Q: What does r2SCAN+D3(BJ) give for Bi1 Ge1 Te3 (P-31m)?
A: The formation enthalpy is -0.2 eV atom⁻¹.